DFT results

monoclinic HfO2, complex formed by S at the O position and In at the Hf position, charge 0, spin 1/2, on the O site with 3 Hf at a mean 2.08 Å, about C1 symmetry, nucleus: Hf with 6 O at 2.04 to 2.22 Å and 1 S at 2.84 Å, 2.84 Å from the atom with the most spin; HSE06 (remark: this charge is never the stable one); spin density integrated over the atom's Voronoi cell: 0.032 electrons; p-projected spin magnetization within the atom's PAW sphere: 0.002 electrons; integrated d spin density inside the atomic PAW sphere: 0.015 electrons
beta-SiC, complex formed by a C-site vacancy and B at the C position, 3C polytype, charge 0, spin 1/2, about Cs symmetry, nucleus: C with 4 Si at 1.86 to 1.90 Å, 4.83 Å from the atom with the most spin, mean of 2 alike; r2SCAN on HSE06 geometries; spin density integrated over the atom's Voronoi cell: 0.034 electrons
ZrSiO4 [I41/amd], complex formed by an O-site vacancy and Al at the Si position, charge +2, spin 1/2, about C1 symmetry, nucleus: Si with 4 O at 1.61 to 1.68 Å, 3.31 Å from the atom with the most spin; DD-PBE0 on HSE06 geometries; spin density integrated over the atom's Voronoi cell: 0.000 electrons
monoclinic ZrO2, complex formed by Ti at the Zr position and C at the O position, charge +1, spin 1/2, on the O site with 3 Zr at a mean 2.09 Å, about C1 symmetry, nucleus: Zr with 6 O at 2.04 to 2.28 Å and 1 C at 2.69 Å, 2.69 Å from the atom with the most spin; PBEsol on HSE06 geometries (remark: this charge is never the stable one); spin density integrated over the atom's Voronoi cell: 0.019 electrons
beta-Si3N4, Os at the Si position, charge +1, spin 1/2, about Cs symmetry, nucleus: Si with 4 N at 1.73 Å, 5.36 Å from the atom with the most spin, mean of 2 alike; PBEsol on HSE06 geometries; spin density integrated over the atom's Voronoi cell: 0.002 electrons
zinc-blende GaP, complex formed by a P-site vacancy and Mg at the Ga position, charge +1, spin 1/2, about C3v symmetry, nucleus: Ga with 4 P at 2.36 to 2.39 Å, 3.67 Å from the atom with the most spin, mean of 3 alike; HSE06 (remark: this charge is never the stable one); spin density integrated over the atom's Voronoi cell: 0.005 electrons; integrated s spin density inside the atomic PAW sphere: 0.001 electrons; p-projected spin magnetization within the atom's PAW sphere: 0.003 electrons; integrated d spin density inside the atomic PAW sphere: 0.002 electrons
hafnon (HfSiO4), complex formed by Y at the Hf position and Y at the Hf position, charge 0, spin 1, about C2h symmetry, nucleus: Y with 8 O at 2.13 to 2.45 Å, part of the defect, 2.35 Å from the atom with the most spin, mean of 2 alike; PBEsol on HSE06 geometries; spin density integrated over the atom's Voronoi cell: -0.007 electrons
ZrHfO4 [Pc], complex formed by Ti at the Hf position and C at the O position, polar orthorhombic phase, Hf and Zr in alternate (001) planes, charge +1, spin 1/2, on the O site with 2 Hf and 1 Zr at a mean 2.11 Å, about C1 symmetry, nucleus: O with 2 Zr at 2.00 to 2.08 Å and 1 Ti at 2.33 Å, 2.64 Å from the atom with the most spin; r2SCAN on HSE06 geometries (remark: this charge is never the stable one); spin density integrated over the atom's Voronoi cell: 0.030 electrons
w-AlN, complex formed by Si at the Al position and Mg at the Al position, charge +1, spin 1/2, about C1 symmetry, nucleus: Al with 4 N at 1.89 to 1.90 Å, 2.87 Å from the atom with the most spin; r2SCAN on HSE06 geometries; spin density integrated over the atom's Voronoi cell: -0.004 electrons
hexagonal La2O3, complex formed by a La-site vacancy and Si at the La position, charge -1, spin 1/2, about C1 symmetry, nucleus: La with 7 O at 2.35 to 2.67 Å, 2.49 Å from the atom with the most spin, mean of 2 alike; PBEsol on HSE06 geometries (remark: this charge is never the stable one); spin density integrated over the atom's Voronoi cell: -0.006 electrons
wurtzite GaN, complex formed by interstitial F and Mn at the Ga position, charge -1, spin 2, about Cs symmetry, nucleus: F with 1 Mn at 1.82 Å and 2 Ga at 2.04 Å, part of the defect, 1.82 Å from the atom with the most spin; HSE06; spin density integrated over the atom's Voronoi cell: 0.008 electrons; p-projected spin magnetization within the atom's PAW sphere: -0.013 electrons
β-Ga2O3, vanadium at the Ga position, charge +1, spin 1/2, on the Ga site with 6 O at a mean 2.00 Å, about Cs symmetry, nucleus: V with 6 O at 1.87 to 2.07 Å, part of the defect and with the most spin; HSE06; spin density integrated over the atom's Voronoi cell: 0.988 electrons; integrated s spin density inside the atomic PAW sphere: 0.007 electrons; p-projected spin magnetization within the atom's PAW sphere: 0.009 electrons; integrated d spin density inside the atomic PAW sphere: 0.972 electrons
cubic Y2O3, complex formed by an Y-site vacancy and N at the O position, charge -1, spin 1/2, on the Y site with 6 O at a mean 2.28 Å, about C1 symmetry, nucleus: Y with 5 O at 2.14 to 2.29 Å, 3.48 Å from the atom with the most spin; r2SCAN on HSE06 geometries (remark: this charge is never the stable one); spin density integrated over the atom's Voronoi cell: 0.005 electrons
c-Si, complex formed by Sb on a lattice site and Au on a lattice site, charge -1, spin 1/2, about Cs symmetry, nucleus: Si with 4 Si at 2.36 to 2.37 Å, 5.89 Å from the atom with the most spin, mean of 2 alike; DD-PBE0 on HSE06 geometries; spin density integrated over the atom's Voronoi cell: 0.035 electrons
cubic GaAs, complex formed by an As-site vacancy and Si at the As position, charge +1, spin 1/2, about Cs symmetry, nucleus: Ga with 4 As at 2.45 to 2.47 Å, 4.02 Å from the atom with the most spin, mean of 2 alike; HSE06 (remark: this charge is never the stable one); spin density integrated over the atom's Voronoi cell: 0.016 electrons; integrated s spin density inside the atomic PAW sphere: 0.004 electrons; p-projected spin magnetization within the atom's PAW sphere: 0.008 electrons; integrated d spin density inside the atomic PAW sphere: 0.002 electrons